Calculated properties

Compound	Symmetry	Theory	Result
ZnFeV	#156	r²SCAN	unscreened free-electron (Drude) plasma energy 3.98 eV; lowest unscreened intraband plasma energy over electric-field directions 3.63 eV; first (lowest) plasmon energy 15.96 eV; solar absorptance of an opaque sample 42 %; T_vis of a 10 nm film 17 %; width of the hyperbolic region 0.00 eV
ordered KFeSe0.5S1.5	#1	r2SCAN+rVV10	effective mass of holes at 15° to the a-axis 0.73 m_e; mh* at 6° from [01−1] 1.3 m_e; mh* at 10° from [111] 5.6 m_e
PuLi3As2	#164	r²SCAN	plutonium site moment 4.88 Bohr magnetons; arsenic site moment -0.07 Bohr magnetons
FeRhPt	Cmcm	r²SCAN	mean Bader effective charge QB of Fe 0.79 e; mean Bader effective charge QB of Rh -0.32 e; mean Bader effective charge QB of Pt -0.47 e
NiMoO9P2	#62	HSE06	largest absolute integrated magnetization in any Ni atomic sphere 1.71 Bohr magnetons
SnNaSbTe3	#156	r2SCAN+rVV10	calculated bandgap 0.58 eV
Co2Fe	#65	r²SCAN	calculated bandgap 0.00 eV
AlGaZn	#107	r²SCAN	plasma frequency 11.63 eV; square root of the mean-square Fermi velocity 15.8 ×10⁵ m/s; ρ·λ 6.03 ×10⁻¹⁶ Ω m²; minimum plasma frequency 11.18 eV; largest principal plasma frequency 11.84 eV; ρλ product along the best axis 5.88 ×10⁻¹⁶ Ω m²